Computed values

According to r²SCAN+rVV10, CsMn2Zn2Sb3 (P63/mmc) has a maximum local magnetic moment of 4.14 Bohr magnetons, a saturation magnetic polarisation J<sub>s</sub> of 0.00 T and an energy advantage of parallel spin alignment over the best alternative arrangement of -184.7 meV per magnetic atom.